When gaseous FeCl(CO)3 (name: tricarbonylchloroiron) is calculated with ωB97M-V//ωB97X-D3(BJ) (remark: not checked against measurements; a ground state's spin is unsure; spin-contaminated), the vertical EA is 1.25 eV.

When the etch step (*O)Si(CH3)3 + H2O(g) → *OH + Si(CH3)3(OH)(g) (H2O breaking the last Si-O back bond) on single-silanol-terminated (101) surface of α-cristobalite SiO₂ with a hydroxyl density of 4.9 nm⁻² (1.63 nm² supercell) is calculated with transition-state theory on HSE06-D3(BJ)//r2SCAN+rVV10 with a ωB97M-V cluster correction (remark: r2SCAN+rVV10 missed its lab check on barriers), the log₁₀ of the barrier-crossing rate (s⁻¹ per free site) from the gas phase at 25 °C and 1 Torr is -19.1, the log₁₀ of the barrier-crossing rate (s⁻¹ per free site) from the gas phase at 250 °C and 1 Torr is -10.5, the log₁₀ of the barrier-crossing rate (s⁻¹ per free site) from the gas phase at 600 °C and 1 Torr is -5.8, the log10 of the rate constant in s⁻¹ for passage from the adsorbed state through the TS at 25 °C is -16.9, the log10 of the rate constant in s⁻¹ for passage from the adsorbed state through the TS at 250 °C is -4.4 and the log10 of the rate constant in s⁻¹ for passage from the adsorbed state through the TS at 600 °C is 2.2.

We ran LAK + Boltzmann transport with a constant mean free path on orthorhombic YMoC₂ (Pnma, no. 62) (structure optimized with r2SCAN, axes chosen so that c > a > b) (remark: not checked against measurements) and found that its transverse orbital magnetoresistance Δρ/ρ at Bλ = 100 T nm (averaged over three axes) is 2.1 %, its transverse orbital magnetoresistance Δρ/ρ at Bλ = 1000 T nm (averaged over three axes) is 58 %, its ordinary (orbital) longitudinal magnetoresistance averaged over three axes at a field–mean-free-path product of 100 T nm is 0.92 % and its ordinary (orbital) longitudinal magnetoresistance averaged over three axes at a field–mean-free-path product of 1000 T nm is 19 %.

When the H–Sn complex (Hᵢ–Sn_Ge) in zinc-blende SiGe (an ordered alloy, charge -1, C3v symmetry, local vibrational mode: the highest of 4, mainly a stretch of Si-H) is calculated with DFT (r2SCAN) (remark: the cell may be too small; rough, as the stretch pulls hard on its neighbours), the harm. freq. is 1468 cm^-1, the harmonic vibrational frequency (64-site supercell, single k-point) is 1541 cm^-1 and the ω_harm (defect H → D) is 1049 cm^-1.

When the reaction MoBr4* → MoBr3* + Br* on Si-terminated Mo3Si(110) is calculated with rev-vdW-DF2 (remark: this method missed its lab check; it probably has a faster way to split), the reaction barrier measured from the adsorbed reactant is 0.17 eV and the transition-state energy referenced to the vapour-phase reactant is -3.44 eV.

We ran DFT (r2SCAN) on an In atom (bonded to 5 O at 2.06 to 2.24 Å) in amorphous InGaZnO₄ cooled from the melt at 270 K/ps (melt-quench model no. 8, without defects) (remark: such values missed their lab check, which had only other elements; a learned potential made the glass; the sign means little, as η is near 1) and found that its ¹¹⁵In nuclear quadrupole coupling constant (C_Q) is 95 MHz and its electric field gradient asymmetry parameter is 0.98.

When an N atom (in C4H12NSi; bonded to 2 C and Si, and to Al of the surface) of reacted SiH3(NEt2) (split into C4H12NSi (on Al and O) and H (on Al)) on Al₂O₃(0001) (α phase, clean surface) (θ = 0.73 nm⁻²) is calculated with PBEsol ΔSCF on r2SCAN+rVV10 geometries (remark: its lab check passed, but had no case like this; other products may be lower), the BE(N 1s) relative to E_vac of the surface prior to adsorption (single-line experimental calibration) is 404.58 eV.

When Ga(NMe2)3 adsorbed on bare wurtzite ZnO(10-10) (coverage 0.75 per nm², intact) is calculated with ωB97M-V//r2SCAN+rVV10 (remark: not checked against measurements; counts from the monomer, though the vapour can be largely dimers), the electronic adsorption energy ΔE_ads, exothermic negative is -3.47 eV.

When a (100) slab in vacuum with 8 cation layers cleaved from bulk rock-salt MgO (space group Fm-3m) ((2×2) surface cell of 35 Å², 2 HCl adsorbed per side) is calculated with r2SCAN+rVV10 (remark: not checked against measurements; sensitive to the arrangement of H; the k-mesh can miss a band edge), the bulk-referenced EA on the higher-vacuum-level side of the slab is 3.99 eV and the bulk-based EA of the surface with the lower E_vac is 2.35 eV.

We ran PBE0-D3(BJ)/SMD//B3LYP-D4 on the aqueous cleavage of the Si-Si bond of Si(OSiH3)(SiH3)2-SiH3 (a cluster model of silicon under its native oxide) by F⁻ (3 added explicit waters, c(etchant) = 1 mol/L, along the associative path) (remark: this method missed its lab check; the change with temperature is unreliable) and found that its log₁₀(k_TST/s⁻¹) per bond (80 °C, [etchant] = 1 M) is -3.8.

We ran ωB97M-V//ωB97X-D3(BJ) on gaseous HfH3 (name: hafnium trihydride) (remark: not checked against measurements; a ground state's spin is unsure) and found that its EA_ad is 0.44 eV and its anion vertical detachment energy is 0.42 eV.

When EtCp adsorbed on Si-terminated CoSi2(111) is calculated with rev-vdW-DF2, the shortest C–Si bond length between adsorbate and surface is 1.98 Å, the shortest C–Co bond length between adsorbate and surface is 2.11 Å and the maximum C–C bond distance in the adsorbate is 1.53 Å.

When the reaction Ru(cod)(CO)3(g) + 2 H2(g) → Ru(s) + 4 C2H4(g) + 3 CO(g) (cod: 1,5-cyclooctadiene) is calculated with rev-vdW-DF2 (remark: this method missed its lab check, putting depositions too far uphill), the reaction energy from total electronic energies is 3.80 eV, the reaction free energy at 200 °C with each gas at 1 bar is 0.25 eV, the reaction free energy at 300 °C with each gas at 1 bar is -0.47 eV and the reaction free energy at 400 °C with each gas at 1 bar is -1.17 eV.

When Zn-V co-doped h-BN-like AlN (16.7% Zn, 8.33% V of cation sites), constrained to be planar (cell and ions relaxed to zero stress, single Al₃₆Zn₈V₄N₄₈ SQS cell) is calculated with HSE06 on r2SCAN+rVV10 geometries (remark: not checked against measurements), the VBO vs. wurtzite phase, anion-site alignment is 0.59 eV and the LUMO level relative to the wurtzite phase's LUMO, aligned at the anions is -0.45 eV.

When tetragonal SnO₂ (P42/mnm) with 4.17% of the Sn atoms replaced by Nb (1.1×10²¹ cm⁻³) (neutral dopants in a periodic supercell, undoped r2SCAN lattice parameters, without SOC) is calculated with DFT (r2SCAN) (remark: not checked against measurements; dopant states pin the Fermi level, so the carrier count is an estimate), the CBM weight on Nb is 0.9 % and the CB edge exchange splitting (minority spin minus majority spin) is 0.014 eV.

We ran RPBE//r2SCAN+rVV10 on the reaction Zn* + 2 Cl* + Hacac(g) → Zn vacancy + ZnCl(acac)(g) + HCl(g) at a top Zn atom (originally bonded to 4 Cl) on (100) facet of δ-ZnCl₂ (surface unit cell of 1.82 nm²) (remark: r2SCAN+rVV10 missed its lab check on which materials etch) and found that its overall energy of reaction per atom etched is 1.48 eV.

When the gas-phase dissociation LaCl3(NH3) → LaCl3 + NH3 is calculated with CCSD(T)//ωB97X-D3(BJ) (remark: not checked against measurements), the bond dissociation energy at 0 K is 1.23 eV.

We ran rev-vdW-DF2 on (CH₃)₃CNH/Mo(321) and found that its shortest N–Mo bond length between adsorbate and surface is 2.15 Å, its C–C bond length in the adsorbate is 1.53 Å and its r(C–N) within the adsorbate is 1.50 Å.

When perovskite BaTiO3 with 1 Ca for Ba in 8 formula units (stress-free, space group Cm, pseudocubic axes a ≤ b ≤ c) is calculated with DFT (PBEsol) (remark: not checked against measurements; functionals give different space groups), the lattice parameter a is 3.955 Å, the b is 3.955 Å, the unit-cell edge length c is 4.013 Å, the volume per f.u. is 62.77 Å3, the mean metal–anion–metal bridging angle between octahedra is 172.2 deg and the greatest deviation of any interaxial angle from 90° is 0.2 deg.

When an O atom (bonded to 3 Ga; 3.25 Å from the defect) at interstitial H (charge +1; as a hydroxyl; nearest metals Ga at 2.4 Å, Ga at 2.6 Å, Ga at 2.6 Å, Ga at 2.8 Å and Ga at 3.4 Å) in amorphous Ga-Zn oxide (Ga:Zn = 5:1) is calculated with HSE06 on r2SCAN geometries (remark: such values missed their lab check; a learned potential made the glass; includes a lasting rearrangement of the glass), the ¹⁷O quadrupole coupling constant (C_Q) is 4.49 MHz.

When an isolated Mo adatom on free-standing graphene containing a Stone-Wales defect (adsorption site, 72-atom periodic sheet) is calculated with r2SCAN+rVV10, the WF, atom side is 4.17 eV.

When a neutral Fe atom interacting with a neutral Te atom in vacuum (lowest electronic state identified) is calculated with scalar-relativistic r2SCAN, the highest occupied one-electron energy level at an internuclear separation of 0.3 Å is -4.22 eV, the highest occupied one-electron energy level at an internuclear separation of 0.35 Å is -2.99 eV, the highest occupied one-electron energy level at an internuclear separation of 0.4 Å is -5.69 eV, the highest occupied one-electron energy level at an internuclear separation of 0.45 Å is -6.40 eV, the highest occupied one-electron energy level at an internuclear separation of 0.5 Å is -5.46 eV and the highest occupied one-electron energy level at an internuclear separation of 0.6 Å is -5.28 eV.

We ran r2SCAN+rVV10 on the etch step (*N)2(*NH)SiF + PF5(g) → (*N)2SiF2···*NH(PF4) (PF5 adding across the Si-N back bond (to *NH)) on β-Si₃N₄(0001) surface with 6.0 NH₂ groups and 6.0 NH groups per nm² (1.50 nm² supercell) (remark: this method missed its lab check on barriers; a higher saddle may lie on the way; other bonds change too; the saddle covers only a later part of the step) and found that its Ea (from the adsorbed state) is 4.31 eV, its transition state energy ETS referenced to the free reactants is 3.80 eV and its overall forward barrier (maximum energy rise between any two states in reaction order) is 4.31 eV.

We ran rev-vdW-DF2 on TaCl₅/Cu(111), clean surface (intact molecule, surface coverage 1.14 nm^-2) (remark: the same calculation in r2SCAN+rVV10 missed its lab check) and found that its electronic adsorption energy ΔE_ads, exothermic negative is -1.10 eV.

We ran harmonic transition-state theory on r2SCAN+rVV10//rev-vdW-DF2 on the reaction CH* → C* + H* on Ni/Si-terminated NiSi(010) (axes b < a < c) (remark: the same calculation in rev-vdW-DF2 missed its lab check on barriers) and found that its log10 kf(200 °C) in s⁻¹ is 3.4, its log10 kf(300 °C) in s⁻¹ is 5.1, its log10 kf(400 °C) in s⁻¹ is 6.3 and its log10 of the reverse rate constant in s⁻¹ at 300 °C, per site at unit coverages is 7.8.

We ran one-shot HSE06 on r2SCAN+rVV10 orbitals and geometries on a free-standing (110) film of 4 cation layers cut from polar orthorhombic (Pca21) HfO2 (polar axis c, bare) (remark: not checked against measurements) and found that its surface formation energy (mean of both faces) is 1.59 J m-2, its excess energy over the monoclinic bulk crystal (space group P21/c) is 977.6 meV per cation and its ΔE_bulk of the parent phase relative to the m-phase (P21/c) is 71.9 meV per cation.

We ran hybrid DFT (HSE06) on a dangling bond on twofold Si-coordinated N with H added near the Si₂N₂O/Si(001) interface (4.6 Å deep in a-Si₂N₂O, measured from interface 1) (remark: one site in one model; shallow levels aren't counted; a lower structure may be missing) and found that its single stable charge state over the full range of EF in the Si gap is 0.00 e.

We ran ωB97X-D3(BJ) on the transition state of the gas-phase reaction Ru(C6H6) + Si(OH)(NH2)3 → RuH(OSi(NH2)3)(C6H6) (triplet path; second reactant: a molecular model of a silanol on nitride; surface modeled: silicon nitride) (remark: another of the model's groups binds in the highest saddle, which may lie too low) and found that its r_H–O (breaking bond) is 1.68 Å, its Mayer bond order of the breaking H–O bond is 0.14, its length of the developing ruthenium–hydrogen bond is 1.61 Å, its Mayer bond order (MBO) of the Ru–H bond being formed is 0.76, its length of the developing ruthenium–oxygen bond is 2.60 Å and its Mayer bond order (MBO) of the Ru–O bond being formed is 0.28.

When the acid dissociation [WO(OH)(H₂O)₄]²⁺ ⇌ [WO(OH)₂(H₂O)₃]⁺ + H⁺ in water is calculated with r2SCAN-D4/SMD//B3LYP-D4 with no outer waters and a literature proton hydration energy (remark: the same calculation in ωB97M-V/SMD missed its lab check; the method's mean absolute error on like measurements is 4.0 log units), the pK_a at 25 °C is -7.6.

When the splitting of surface-bound HCO into surface-bound CH and O on the Co/Si-terminated (100) face of CoSi already carrying 13.7 adsorbed silicon atoms per square nanometer (1.17 nm² surface supercell) is calculated with rev-vdW-DF2 (remark: not checked against measurements; the surface itself rearranges), the ΔE of reaction with adsorbates at infinite separation is -1.10 eV.

When the MoF₄ + S⁺ + 2e⁻ channel in the electron ionization of gas-phase MoSF₄ is calculated with ωB97M-V//ωB97X-D3(BJ) (remark: not checked against measurements), the thermodynamic threshold (T = 0 K) is 13.81 eV.

We ran ωB97X-D3(BJ) on the gas-phase silylation reaction TaF₅ + SiHCl₃ → Ta(SiCl₃)F₄ + HF and found that its length of the reacting Ta–F bond in the first reactant is 1.85 Å, its Mayer's bond order for the reacting tantalum-fluorine bond in the first-listed reactant is 1.07, its Ta Hirshfeld charge (first reactant) is 1.04 e, its reacting H-Si bond distance in reactant 2 is 1.47 Å and its MBO of the reacting H–Si bond in reactant 2 is 0.94.